Simulation summary

Within TASK, the Al3 As2 Sb1 (010) surface (Pmn21) (12.4 Å film) is found to have a conduction band minimum below the vacuum level of 3.86 eV.

Within DFT (PBEsol), Bi2 O2 S3 Sr2 (C2/m) is found to have a ΔE_f of -1.58 eV per atom.

Within DFT (PBEsol), a manganese atom occupying a hafnium lattice site in cubic Hf3N4 (I-43d) (16.7% Mn) is found to have a cell spin magnetic moment of 3 μ_B and a maximum site-projected spin moment of 2.394 μ_B.

the Cl6 In1 Mg1 V1 (11-20) surface (P312) (6.3 Å film) was studied in hybrid DFT (HSE06), where its theoretical electronic band gap equals 2.77 eV.